ZrNCl (space group R-3m), neutral O interstitial, 24-atom cell, from the pure elements
functional: MACE-MPA-0 (machine-learned potential)
remark: doubtful: it includes the strain energy of another functional's geometry
E_form: 0.6 eV

scandium aluminum nitride Sc4AlN5 (space group R-3m, no. 166), neutral antisite Al on the Sc sublattice (site 1 of 2), 40-atom supercell, referenced to the pure elements
functional: DFT-r2SCAN
remark: doubtful: it includes the strain energy of another functional's geometry
E_form: 2.3 eV

tantalum tungsten selenide TaWSe4, neutral W vacancy in a sheet, 36-atom supercell, referenced to the pure elements
functional: DFT-PBE
E_form: 3.9 eV

BiSb3Se3Te3 (space group Cm, no. 8), neutral Se vacancy (site 3 of 3), 30-atom supercell, referenced to the pure elements
functional: PBE+D3(BJ)
E_form: 1.9 eV

GeSiC2 (space group P3m1, no. 156), neutral antisite C on the Si sublattice (site 2 of 2), 32-atom supercell, referenced to the pure elements
functional: DFT-PBEsol
E_form: 4.3 eV

In2Ga2S2TeSe (space group P31m), neutral Ga vacancy (site 4 of 4), 24-atom cell, from the pure elements
functional: PBE+D3(BJ)
remark: doubtful
E_form: 2.6 eV

hafnium tin oxide HfSn3O8 (space group P2/m, no. 10), neutral O vacancy (site 2 of 4), 24-atom supercell, referenced to the pure elements
functional: DFT-PBEsol
remark: doubtful: it includes the strain energy of another functional's geometry
E_form: 3.9 eV

TaRuCo2 (space group P4/mmm), neutral Co vacancy, 32-atom cell, from the pure elements
functional: DFT-r2SCAN
E_form: 2.1 eV

Zn2MgS2Se (space group P3m1, no. 156), neutral antisite Se on the Mg sublattice, biaxial ε∥ = +1.5%, (0001) plane in the ordered lattice's basis, cell size 24 atoms, μi at pure-element values
functional: AM05
remark: doubtful: it includes the strain energy of another functional's geometry
E_form: 4.4 eV

Y2AlSi2 (space group C2/m), neutral Y vacancy, under +1.5% of biaxial strain in the (001) plane, 35-atom cell, from the pure elements
functional: DFT (LDA)
remark: doubtful: it includes the strain energy of another functional's geometry
E_form: 4.3 eV

MnB2 (space group P6/mmm), neutral Mn vacancy, 24-atom cell, B-rich
functional: DFT-PBEsol
E_form: 0.4 eV

hafnium zirconium selenide HfZrSe4 (space group P-3m1, no. 164), neutral H interstitial defect, 24-atom supercell, referenced to the pure elements
functional: rev-vdW-DF2
remark: doubtful: it includes the strain energy of another functional's geometry
E_form: 1.0 eV

GeSi3 (space group Pmn21, no. 31), neutral Si vacancy (next to 1 Ge and 3 Si), 32-atom supercell, Si-rich conditions
functional: optB88-vdW
remark: doubtful: it includes the strain energy of another functional's geometry
E_form: 3.3 eV

monoclinic HfO2 (space group P21/c, no. 14), neutral Hf vacancy, 24-atom supercell, Hf-rich conditions
functional: AM05
remark: doubtful: it includes the strain energy of another functional's geometry
E_form: 16.6 eV

W (space group Im-3m, no. 229), neutral lattice vacancy, 32-atom supercell, referenced to the pure elements
functional: GFN1-xTB (tight binding)
E_form: 1.0 eV
expt.: W (Im-3m): vacancy formation energy 4 eV (positron annihilation)

Fe2Se3O9 (space group P63/m), neutral H interstitial, 28-atom cell, from the pure elements
functional: rSCAN
remark: not the ground state; doubtful: it includes the strain energy of another functional's geometry
E_form: -0.4 eV

zirconium titanium silicide ZrTiSi4 (space group Amm2, no. 38), neutral Ti vacancy, 30-atom supercell, referenced to the pure elements
functional: DFT-PBEsol
E_form: 3.0 eV

ZnIn2Se4 (space group I-4), neutral In vacancy (site 1 of 2), 35-atom cell, from the pure elements
functional: SevenNet-0 (machine-learned potential)
remark: doubtful
E_form: 3.3 eV

Al2GaNAs2 (space group Imm2, no. 44), neutral antisite Al on the Ga sublattice, 30-atom supercell, referenced to the pure elements
functional: DFT-PBE
E_form: -0.9 eV

Zn4GeSiO8 (space group I-4), neutral O vacancy (next to 1 Si), 28-atom cell, from the pure elements
functional: DFT-PBEsol
E_form: 4.9 eV

Cd5S2SeTe2 (space group Cm, no. 8), neutral antisite Se on the Te sublattice (site 1 of 2), 30-atom supercell, referenced to the pure elements
functional: DFT-PBEsol
E_form: -0.5 eV

marcasite-type RuSb2, neutral Sb interstitial, 24-atom supercell, Sb-rich conditions
functional: revTPSS
remark: doubtful: it includes the strain energy of another functional's geometry
E_form: 3.6 eV

HfTa2C3 (space group P-3m1), neutral Ta-on-Hf antisite, 24-atom cell, from the pure elements
functional: AM05
remark: doubtful: it includes the strain energy of another functional's geometry
E_form: 0.9 eV

Ti2SiGe (space group Pmmm, no. 47), neutral Si vacancy, 32-atom supercell, referenced to the pure elements
functional: PET-OMat-S (machine-learned potential)
E_form: 1.8 eV